First-principles data

At the DFT (r2SCAN) level, YNiAl4 (space group Cmcm) shows a density of 4.15 g/cm³, an energy above competing phases of -3 meV/atom, a cohesive energy of 4.44 eV/atom and a states at Fermi level of 0.32 per eV per atom.
According to DFT (r2SCAN), KCo4InAs4 (space group P4/mmm) has a density of 6.10 g/cm³, an energy above competing phases of 105 meV/atom, a cohesive energy of 3.57 eV/atom and a states at Fermi level of 0.36 per eV per atom.
At the r²SCAN+rVV10 level, HBr2 (space group P21/c) shows a density of 3.47 g/cm³, an energy above competing phases of 13 meV/atom and a cohesive energy of 1.93 eV/atom.
According to DFT (r2SCAN), KBaLaI6 (space group P-31c) has a density of 3.80 g/cm³, an energy above competing phases of 40 meV/atom and a cohesive energy of 3.43 eV/atom.
According to r²SCAN+rVV10, CuMnCl4 (space group P21/c) has a density of 3.45 g/cm³ and a cohesive energy of 3.36 eV/atom.
At the r²SCAN+rVV10 level, PdTeS (space group P21) shows a density of 6.29 g/cm³ and a cohesive energy of 3.64 eV/atom.
Measurements on As2S3 (phase not stated) find a density of 3.4 g/cm³ (298 K) and a cohesive energy of 3.32 eV per atom (heats of formation). According to r²SCAN+rVV10, arsenic(III) sulfide (As2S3) (space group R3c) has a density of 3.17 g/cm³, an energy above competing phases of 23 meV/atom and a cohesive energy of 3.22 eV/atom.
According to DFT (r2SCAN), CsAuO2 (space group Cmcm) has a density of 6.09 g/cm³ and a cohesive energy of 3.34 eV/atom.
According to DFT (r2SCAN), KFeSe2 (space group C2/c) has a density of 3.73 g/cm³, an energy above competing phases of -51 meV/atom and a cohesive energy of 3.57 eV/atom.
At the DFT (r2SCAN) level, PdCu4 (space group P42/m) shows a density of 9.80 g/cm³, an energy above competing phases of 11 meV/atom, a cohesive energy of 4.00 eV/atom and a states at Fermi level of 0.30 per eV per atom.
According to r²SCAN+U, CdFe2OCl6 (space group R-3) has a density of 2.63 g/cm³ and an energy above competing phases of 63 meV/atom.
At the r²SCAN+U level, Fe2SiO6 (space group P312) shows a density of 4.77 g/cm³ and an energy above competing phases of 165 meV/atom.
According to r²SCAN+rVV10, CaBiO2Cl (space group P21/m) has a density of 5.42 g/cm³, an energy above competing phases of -67 meV/atom and a cohesive energy of 4.64 eV/atom.
In the lab, Zr5Si3 (hexagonal, P63/mcm) shows a density of 5.88 g/cm³ (theoretical density). At the DFT (r2SCAN) level, Zr5Si3 (space group I4/mcm) shows a density of 5.87 g/cm³, an energy above competing phases of 55 meV/atom, a cohesive energy of 6.14 eV/atom and a states at Fermi level of 0.81 per eV per atom.
At the DFT (r2SCAN) level, Th3CO4 (space group R-3m) shows a density of 10.06 g/cm³, an energy above competing phases of 33 meV/atom and a cohesive energy of 7.82 eV/atom.
According to DFT-PBE, KAuTe (space group Cmcm) has a density of 5.30 g/cm³, an energy above competing phases of 17 meV/atom and a cohesive energy of 2.78 eV/atom.
According to DFT (r2SCAN), Mo2Mn3Al (space group P63/mmc) has a density of 7.70 g/cm³, an energy above competing phases of 123 meV/atom, a cohesive energy of 4.12 eV/atom and a states at Fermi level of 0.61 per eV per atom.
According to DFT (r2SCAN), MgMn2Ni3Ge3 (space group Pnma) has a density of 6.94 g/cm³, an energy above competing phases of 14 meV/atom, a cohesive energy of 4.07 eV/atom and a states at Fermi level of 0.47 per eV per atom.
According to r²SCAN+U+rVV10, CsMnTiBr6 (space group P312) has a density of 3.65 g/cm³.
At the DFT (r2SCAN) level, Th2Ta6O19 (space group P63/mcm) shows a density of 8.71 g/cm³, an energy above competing phases of 33 meV/atom and a cohesive energy of 7.52 eV/atom.
According to r²SCAN+rVV10, BaHPO4·H2O (space group P1) has a density of 3.76 g/cm³ and a cohesive energy of 4.84 eV/atom.
According to r²SCAN+rVV10, Cs2AgBiF6 (space group Fm-3m) has a density of 5.78 g/cm³, an energy above competing phases of 17 meV/atom and a cohesive energy of 3.78 eV/atom.
According to r²SCAN+U, NaHg2TiF6 (space group C2) has a density of 5.44 g/cm³, an energy above competing phases of 14 meV/atom and a states at Fermi level of 0.04 per eV per atom.
At the r²SCAN+U level, CsKMo2F6 (space group F-43m) shows a density of 4.16 g/cm³ and an energy above competing phases of 294 meV/atom.